First-principles data

1. an N vacancy near the interface of Si3N4 on the polar faces of Al0.25Ga0.75N, 1.5 Å into the amorphous Si3N4 from interface 1, the metal face, (0001), of Al0.25Ga0.75N against Si3N4, total charge +1, reaction: the N vacancy + H2 → 2 H on its cations: r2SCAN + harmonic transition-state theory (remark: one path at one site in one model; the bonds that change differ from those named; only H's modes are counted; no tunnelling; not checked against measurements) H/D KIE for the forward step at 125 °C 2.7, H/D KIE for the forward step at 400 °C 2.2, deuterium kinetic isotope effect (kH/kD) for the backward reaction at 125 °C 2.1, deuterium kinetic isotope effect (kH/kD) for the backward reaction at 400 °C 1.7
2. regular bond between Al and O near the interface of amorphous Al₂O₃ on β-phase Ga₂O₃(2̄01), 1.1 Å into the amorphous Al2O3 from interface 2, total charge 0, reaction: Al-O + H2 → Al-H + H-O: r2SCAN + harmonic transition-state theory (remark: one path at one site in one model; only H's modes are counted, with one too many at the saddle; no tunnelling; not checked against measurements) H/D KIE for the forward step at 125 °C 1.3, H/D KIE for the forward step at 400 °C 1.3
3. single oxygen vacancy near the interface between (100)-oriented orthorhombic Hf₀.₅Zr₀.₅O₂ and the amorphous Al₂O₃ beneath it, 1.3 Å into the amorphous Al2O3 from interface 1, total charge +1, reaction: H in the O vacancy → the vacancy + H on a nearby anion: r2SCAN + harmonic transition-state theory (remark: one path at one site in one model; only H's modes are counted; no tunnelling; not checked against measurements) H/D KIE for the forward step at 125 °C 1.6, H/D KIE for the forward step at 400 °C 1.5